1. TlPt2S3 (P-3m1): HSE calculated minimum direct band gap 1.35 eV
2. Cu<sub>2</sub>GaBO<sub>4</sub> (I-4, tetragonal): HSE calculated minimum direct band gap 1.71 eV, calculated band gap with SOC 1.51 eV
3. TlY<sub>3</sub>O<sub>6</sub> (R-3, rhombohedral): HSE calculated minimum direct band gap 3.87 eV, volumetric mass density 6.34 g/cm3, decomposition energy (negative if stable) 27 meV atom⁻¹
4. InB<sub>3</sub>O<sub>6</sub> (R3, rhombohedral): HSE calculated minimum direct band gap 3.88 eV
5. gold(III) oxide chloride (R-3, rhombohedral): r2SCAN+rVV10 calculated minimum direct band gap 1.49 eV
6. BaSe2O5 (P21/c): HSE calculated minimum direct band gap 5.11 eV, calculated band gap with SOC 5.09 eV, volumetric mass density 4.64 g/cm3, decomposition energy (negative if stable) -25 meV atom⁻¹
7. La<sub>3</sub>CrSi<sub>6</sub>O<sub>18</sub> (P312, trigonal): HSE calculated minimum direct band gap 5.08 eV
8. ZnNiSi<sub>2</sub>O<sub>6</sub> (C2/c, monoclinic): HSE calculated minimum direct band gap 5.30 eV
9. monoclinic sodium nickel dioxide: HSE calculated minimum direct band gap 2.66 eV, volumetric mass density 4.82 g/cm3, decomposition energy (negative if stable) -35 meV atom⁻¹ [experiment: density = 4.72 g/cm³ (monoclinic low-temperature form)]
10. tetragonal spinel CuRh<sub>2</sub>O<sub>4</sub>: HSE calculated minimum direct band gap 1.56 eV, volumetric mass density 7.36 g/cm3, decomposition energy (negative if stable) -16 meV atom⁻¹
11. samarium(III) phosphate (P6<sub>4</sub>22, hexagonal): HSE (remark: 4f levels left out) calculated minimum direct band gap 7.16 eV
12. K2SnBr6 (P21/c): HSE calculated minimum direct band gap 2.82 eV